Calculated properties

## As2LaPd2Sr in Imm2, No. 44
vdW-DF results
remark: doubtful: it includes the strain energy of another functional's geometry
energy of mixing from LaPdAs and SrPdAs in the P63/mmc structure: -9.764 meV/atom